Calculated properties

the gas-phase proton-transfer reaction AlCl2F + HF → AlClF2 + HCl was studied in ωB97X-D3(BJ), where its length of the newly formed Al–F bond in the first product equals 1.64 Å, its Al-F Mayer BO (bond formed, product 1) equals 1.15, its Hirshfeld charge of Al in the first product equals 0.75 e, its H-Cl distance (new bond, second product) equals 1.28 Å and its MBO of the newly formed H–Cl bond in product 2 equals 0.99.

Within HISS, the C interstitial near the Al2O3/4H-SiC(0001) interface (3.6 Å into the 4H-SiC from interface 2, the C face, (000-1), of 4H-SiC against Al2O3, bonded to 1 C + 3 Si at charge +2, bonded to 1 C + 3 Si at charge -2) (remark: one site in one model; includes a wider rearrangement of the stack; not converged with the cell's size; the same calculation in HSE06 missed its lab check) is found to have a thermodynamic transition level ε(-1/-2) relative to the 4H-SiC valence band maximum of 2.84 eV.

Within ωB97X-D3(BJ), the reactant complex of the gas-phase protolysis TaH2Cp2I + HI → TaHCp2I2 + H2 (singlet spin state) is found to have a hydrogen–hydrogen distance for the bond formed by the reaction of 2.50 Å and a H–H Mayer bond order (bond formed in the reaction) of 0.00.

Within rev-vdW-DF2, Sb_Al in RuAl(110) (Al/Ru-terminated, site depth 4.2 Å) (remark: this method missed its lab check on pure metals) is found to have an E_subst for Sb replacing Al, with μ(Sb) = E(SbH3, gas) − (3/2)E(H2, gas) and μ(Al) = E(solid Al) per atom of -0.36 eV.

Within DFT-r2SCAN, Ga at the (11-21)[1-100] symmetric tilt grain boundary in hcp Ru (substituting for Ru on the boundary plane, one solute atom per 0.84 nm²) (remark: this method missed its lab check) is found to have an energy change on moving the solute from a substitutional site in bulk Ru to the segregation site of -0.57 eV.

A surface Al atom (bonded to F and 3 N; 1.7 Å below the adsorbate-free surface's top heavy atom; one of 3 alike) beside intact adsorbed AlMe3 on AlN(0001) with a 3:4 ratio of adsorbed F to top-layer Al (adsorption density 1.00 nm⁻²) was studied in HSE06 ΔSCF on r²SCAN+rVV10 geometries (remark: its lab check passed, but had no case like this; the slab has an unscreened polarization field; the slab's own field lowers the top's lines by roughly 0.55 eV against the substrate's; its calibration, in a metal, may not carry over; a bond of the surface opens), where its Al 2p3/2 BE (vs. E_vac of the adsorbate-free surface, one-point calibration to experiment) equals 79.75 eV.

Brittle cleavage parallel to the (111) crystallographic plane of tantalum mononitride [Fm-3m, No. 225] (interlayer spacing 1.27 Å at the cut, Ta termination on one face and N on the other) was studied in PBEsol on rescaled r²SCAN geometries (remark: not checked against measurements; in r2SCAN the structure is unstable, or nearly so, even before it's strained; the slab has begun to turn into another phase), where its ideal work of separation W_sep to create two unrelaxed surfaces equals 6.29 J/m².

a free-standing La2O3 (0001) thin film of 6 cation layers (hexagonal, P-3m1) (indexed on a 3.9 × 3.9 × 6.1 Å cell, 2×2 cell, bare, doped with 1 Hf for La and 1 N for O per 53 Å² cell, dopants in the outermost cation layer) was studied in LDA on r²SCAN+rVV10 geometries (remark: not checked against measurements; includes a lasting rearrangement of the host), where its solution energy (taking up monoclinic HfO2 and NH3 and giving off hexagonal La2O3 and H2O) equals 2.843 eV per Hf and its change in vacuum-level offset upon doping (face nearer the dopants minus far face) equals -0.42 eV.

Within transition-state theory on HSE06-D3(BJ)//r²SCAN+rVV10 with a ωB97M-V cluster correction, the etch step (*Ge)3GeBr + HCl(g) → (*Ge)2GeBrCl + *GeH (HCl breaking the Ge-Ge back bond) on (111) surface of germanium with one Br atop every top-layer Ge atom (surface area of 1.25 nm² per cell) (remark: r2SCAN+rVV10 missed its lab check on barriers) is found to have a lg(r/s⁻¹) per free surface site at 25 °C, starting from the gas at a pressure of 1 Torr of -54.8, a lg(r/s⁻¹) per free surface site at 250 °C, starting from the gas at a pressure of 1 Torr of -30.2, a lg(r/s⁻¹) per free surface site at 600 °C, starting from the gas at a pressure of 1 Torr of -17.0, a log10 of the kinetic constant in s⁻¹ for the adsorbed molecule passing over the barrier at 25 °C of -48.8 and a log10 of the kinetic constant in s⁻¹ for the adsorbed molecule passing over the barrier at 250 °C of -23.3.

Within DD-PBE0 on HSE06 geometries, niobium incorporated on the gallium sublattice in gallium(III) nitride (charge 0, spin 1, about C3v symmetry, nucleus: Ga with 4 N at 1.93 to 1.95 Å, 3.24 Å from the atom with the most spin, mean of 6 alike) is found to have a nuclear quadrupole coupling constant (NQCC) of gallium-69 of -4.24 MHz and a spin density integrated over the atom's Voronoi cell of 0.012 electrons.

the gas-phase proton-transfer reaction Sn(CH3)2(NH2)2 + NH3 → Sn(CH3)(NH2)3 + CH4 was studied in ωB97M-V//ωB97X-D3(BJ) (remark: this method missed its lab check on activation energies), where its enthalpy of activation at 298 K (singlet pathway, from separated reactants) equals 154.9 kJ/mol.

Within HSE06 on r²SCAN geometries, an In atom (bonded to 5 O at 2.07 to 2.20 Å) in amorphous In-Ga-Zn oxide (In:Ga:Zn = 5:1:3) (defect-free, quenched sample 5) (remark: such values missed their lab check, which had only other elements; a learned potential made the glass) is found to have a ¹¹⁵In quadrupole coupling C_Q (eQV_zz/h) of -186 MHz.